the gas-phase protolysis MoOCl3 + (CH3)3CNH2 → MoO((CH3)3CNH)Cl2 + HCl
functional: ωB97X-D3(BJ)
length of the first reactant's molybdenum–chlorine bond undergoing reaction: 2.24 angstrom
Mayer bond order of the reacting Mo-Cl bond in the first reactant: 1.09
Mo Hirshfeld charge (first reactant): 0.76 e
d(H–N) of the reacting bond in the second reactant: 1.02 angstrom
H–N Mayer bond order in the second reactant (reacting bond): 0.99

gas-phase reaction MoOCl₂I₂ + HI → MoOClI₃ + HCl
functional: ωB97X-D3(BJ)
length of the first reactant's molybdenum–chlorine bond undergoing reaction: 2.26 angstrom
Mayer bond order of the reacting Mo-Cl bond in the first reactant: 1.09
Mo Hirshfeld charge (first reactant): 0.71 e
d(H–I) of the reacting bond in the second reactant: 1.61 angstrom
H–I Mayer bond order in the second reactant (reacting bond): 0.99